crystal	symmetry	system	functional	remark	result	experimental value
4H-SiC	P6_3mc	beryllium-for-silicon substitution (Be_Si), lattice site of multiplicity 2 and Wyckoff letter b, bonded to 4 C, bond lengths averaging 1.89 Å	HSE06	may be too deep; a lower state may be missing; the host's gap may be too narrow	acceptor ionization energy (0/−1) 0.36 eV	SiC (phase not stated): defect level above the valence band = 0.43 eV (for Be, acceptor, first of two levels, thermal activation energy at low concentration)
an O vacancy with added 2 F near the interface of amorphous HfO2 on amorphous InGaZnO4	-	5.7 Å into the amorphous HfO2 from interface 1	HSE06	one site in one model; a lower structure may be missing; includes a wider rearrangement of the stack; not checked against measurements	E_b (positive = bound) vs. 2 isolated interstitial F atoms 5.5 Å into a-HfO2, E_F at the VBM of a-InGaZnO4 3.98 eV	-
w-AlN	-	calcium–silicon complex (Ca_Al–Si_Al), charge 0, atom: Ca with 5 N at 2.18 to 2.95 Å, part of the defect	PBEsol ΔSCF on r2SCAN geometries	such values missed their lab check, which had only other elements	Ca 2p core-level shift with respect to Ca_Al in the -1 charge state 0.58 eV	-
baddeleyite-type HfO2	-	aluminum–lanthanum complex (Al_Hf–La_Hf), charge -1, spin 1/2, about C1 symmetry, nucleus: O with 3 Hf at 2.05 to 2.12 Å, 4.76 Å from the atom with the most spin	DD-PBE0 on HSE06 geometries	this charge is never the stable one	¹⁷O A_iso -4.82 MHz; ¹⁷O anisotropic hfi parameter (A∥ − a)/2 -3.34 MHz; ¹⁷O quadrupole coupling constant -0.65 MHz; site spin magnetisation (Voronoi-cell integration) 0.018 electrons	-
amorphous Y2O3	-	one H2 molecule, at one cell's bottleneck, in a ring of 3 Y and 3 O atoms, centred 1.81 Å from the nearest atom of the undisturbed glass, closest contact H to Y 2.10 Å, at the transition state	r2SCAN+rVV10	a learned potential made the glass; for the intact gas, which may also react with the glass	maximum guest harmonic frequency in the frozen-host approximation 4030 1/cm; 2nd highest harmonic frequency of the guest (host atoms fixed) 1290 1/cm; harmonic vibrational frequency of the guest's 3rd highest mode with the glass atoms frozen 1060 1/cm; rigid-host harmonic frequency ω of guest mode 4 (in descending order of frequency) 860 1/cm; rigid-host harmonic frequency ω of guest mode 5 (in descending order of frequency) 660 1/cm	-
cubic RuSi	Pm-3m	interstitial helium (He_i) diffusion	r2SCAN+rVV10 on rescaled r2SCAN geometries	not checked against measurements; the barrier differs much at the rougher settings that chose the path	activation barrier for 3D migration neglecting zero-point vibrational energy 0.63 eV; 3D diffusion barrier with r2SCAN zero-point correction 0.58 eV	-
α-cristobalite SiO2(101) surface with 4.9 single silanol groups per nm²	-	band of the O-H stretch of weakly hydrogen-bonded OH bonded to Si (the lower in wavenumber of 2 such; one mode per cell) at the reacting site before the step O-H* + SiH3(NiPr2) → O-SiH3* + HNiPr2, A_cell = 1.6 nm²	rev-vdW-DF2	such values missed their lab check in r2SCAN+rVV10	harmonic wavenumber 3540 1/cm	-
F-43m phase of GaAs with P-for-As substitution at 6.25% of the As positions (doping level 1.4×10²¹ cm⁻³)	-	neutral dopants arranged periodically, fixed undoped r2SCAN cell, without spin-orbit interaction	LAK on r2SCAN geometries	not checked against measurements	rms electron–defect scattering matrix element of the dopant multiplied by supercell volume Ω, for q = 1.11 Å⁻¹ at 0.41 eV from the conduction band edge 2 eV Å³	-
the reactant complex of the gas-phase abstraction MoH2(EtCp)2 + CH3 → MoH2(cyclo[C(CH2CH2)CHCHCHCH])(EtCp) + CH4	-	doublet	r2SCAN-D4//ωB97X-D3(BJ)	not checked against measurements	ΔH(298 K) relative to separated reactants -0.9 kJ mol⁻¹	-
β-phase Si3N4(0001) with surface group densities of 6.0 nm⁻² (NH2) and 6.0 nm⁻² (NH)	-	reaction N-H* + Sb(OEt)3 → N-Sb(OEt)2* + EtOH (first ligand exchange), lateral cell area of 1.50 nm²	r2SCAN+rVV10	not checked against measurements	reactant adsorption energy (negative if bound) -1.01 eV; E(separated products) − E(separated reactants) -0.27 eV; reaction energy from separated reactants to adsorbed products, before desorption -0.87 eV; energy of desorption of the gaseous product 0.60 eV	-
the reaction ZrBr4(g) + 8 SiH3Cl(g) → ZrSi2(s) + 2 SiBr2(g) + 4 SiCl2(g) + 12 H2(g)	-	-	RPBE//rev-vdW-DF2	this method missed its lab check, putting depositions too far uphill	ΔE_rxn (electronic) 8.50 eV; thermodynamic driving force as ΔG of reaction at 200 °C, each gas at 1 bar 2.66 eV; thermodynamic driving force as ΔG of reaction at 300 °C, each gas at 1 bar 1.58 eV; thermodynamic driving force as ΔG of reaction at 400 °C, each gas at 1 bar 0.49 eV	-
Al(hfac)I2 adsorbed on Al/Cu-terminated η2-CuAl(001) (axes b < c < a)	-	hfac: hexafluoroacetylacetonate	detailed balance with unit sticking on RPBE//rev-vdW-DF2	the same calculation in rev-vdW-DF2 missed its lab check on binding energies	common logarithm of the desorption rate coefficient k_des in s⁻¹ at 200 °C 11.1; common logarithm of the desorption rate coefficient k_des in s⁻¹ at 300 °C 12.5; common logarithm of the desorption rate coefficient k_des in s⁻¹ at 400 °C 13.5	-
monolayer H-MoTe2 on a polar monolayer of CuGaP2Se6	-	√3×√3 on 1×1 cells, rotated by 30°, the polar layer strained to fit, the polar layer's dipole towards H-MoTe2, which lies on its side with the Cu	optB86b-vdW	not checked against measurements; the polarity is only the starting one, as the polar layer doesn't keep both	valence band offset (H-MoTe2's edge minus the polar layer's) -0.056 eV; valence band edge of H-MoTe2 relative to the vacuum below the polar layer -5.006 eV; conduction band offset (H-MoTe2's edge minus the polar layer's) 0.460 eV; conduction band edge of H-MoTe2 relative to the vacuum below the polar layer -3.836 eV	-
the gas-phase dissociative ionization e⁻ + Si(NH2)(NMe2) → Si(NH2) + NMe2⁺ (rearranged) + 2 e⁻	-	-	ωB97M-V//ωB97X-D3(BJ)	not checked against measurements	0 K thermochemical limit for the reaction 9.54 eV	-
monoclinic InGaZnO4	P2/m	silicon–vacancy complex (Si_Ga–V_Ga), ordered cations, spin moment of 1 μB in the -1 charge state and 0 μB in the -2 charge state, with the -1 state in a metastable geometry	r2SCAN	one charge is never the lowest (negative U); this method missed its lab check	(−1/−2) level relative to the valence band maximum 0.75 eV; (−1/−2) level's depth below the conduction band minimum 1.04 eV	-
clean W(110)	-	surface W atom (bonded to 10 W, and to Si of the adsorbate; 0.1 Å above the adsorbate-free surface's top heavy atom) beside the adsorbed product of the step SiH3(NiPr2) → SiH3* + NiPr2*, coverage = 0.88/nm2	r2SCAN ΔSCF on r2SCAN+rVV10 geometries	its lab check passed, but had no case like this; the product may have lower forms	E_B(W 4f7/2) (E_F = 0, calibrated to one experimental line) 31.06 eV; ΔE_B(W 4f7/2) relative to the substrate line -0.33 eV; W 4f7/2 core-level shift excluding final-state screening, relative to the same line of the substrate -0.18 eV; W 4f7/2 XPS shift due to final-state effects, measured from the substrate's own peak -0.15 eV	-
MgO	Fm-3m	interstitial Al, in the lowest form on its migration path	r2SCAN	not checked against measurements	Ω_rel for q = +1 with E_F at the valence-band maximum 29.2 Å³; ΔV_rel (q = +1, E_F = E_C) 39.0 Å³	-
the gas-phase reaction HfCpCl3 → HfCpCl2 + Cl	-	-	a collision-limit estimate on PBE0-D3(BJ) with Lindemann falloff	not checked against measurements	log k upper limit (base 10, k in s⁻¹) at 300 °C and 100 Pa N2 -27.5	-
amorphous indium zinc oxide with an atomic In:Zn ratio of 5:1	-	In atom (bonded to 6 O; 3.85 Å from the defect) at an O vacancy holding two H (charge 0; as two H on metals; the missing O was bonded to 3 In; nearest metals In at 2.0 Å, In at 2.3 Å, In at 2.5 Å, Zn at 2.9 Å and In at 3.4 Å)	HSE06 on r2SCAN geometries	such values missed their lab check, which had only other elements; a learned potential made the glass; the sign means little, as η is near 1	¹¹⁵In quadrupolar coupling constant C_Q 197 MHz	-
B4 ZnO	-	antimony-for-zinc substitution (Sb_Zn), spin magnetic moments of 0 and 1 μB in charge states +3 and +2, respectively, metastable in charge state +3	HISS	one charge is never the lowest (negative U); such values missed their lab check	vertical photoionization energy for electron emission from charge state +2 2.68 eV; vertical emission energy for radiative hole capture at charge state +2 0.78 eV	-
adlayer of dmap on Al-terminated Ni2Al3(10-11)	-	1.93 nm² cell, dmap: 1-dimethylamino-2-propoxide	optB88-vdW//rev-vdW-DF2	not checked against measurements	average formation energy per adsorbate at a coverage of 0.5 nm⁻², relative to gas-phase CH4, H2O, NH3 and H2 1.71 eV; average formation energy per adsorbate at a coverage of 1.0 nm⁻², relative to gas-phase CH4, H2O, NH3 and H2 1.76 eV; average formation energy per adsorbate at a coverage of 1.6 nm⁻², relative to gas-phase CH4, H2O, NH3 and H2 1.78 eV; average formation energy per adsorbate at a coverage of 2.1 nm⁻², relative to gas-phase CH4, H2O, NH3 and H2 1.79 eV; average formation energy per adsorbate at a coverage of 2.6 nm⁻², relative to gas-phase CH4, H2O, NH3 and H2 2.05 eV; average formation energy per adsorbate at a coverage of 4.1 nm⁻², relative to gas-phase CH4, H2O, NH3 and H2 2.56 eV	-
Nb3Al	Pm-3n	free-standing 0.64 nm thick (110) film, 7 atomic layers, both faces Nb-terminated and cut 0.92 Å above the next Al layer	r2SCAN	this method missed its lab check on elements' work functions	workfunction ϕ 3.47 eV	-
Ru(acac)2(CO)2 adsorbed on Ru(0001) precovered with 1.9 acac per nm²	-	1.59 nm² cell, acac: acetylacetonate	r2SCAN+rVV10//rev-vdW-DF2	a rough estimate, and no saddle	adlayer penetration energy, referenced to the gas-phase molecule 0.21 eV	-
process SiH2F(SiH3) + H2O → SiHF(OH)(SiH3) + H2 in the aqueous phase	-	in pure water, 1 M undissociated molecules, continuum solvation only	ωB97M-V/SMD//B3LYP-D4	checked against only a few measurements	Gibbs free energy change for the reaction at 25 °C -80.9 kJ mol⁻¹; electronic energy of reaction -69.5 kJ mol⁻¹	-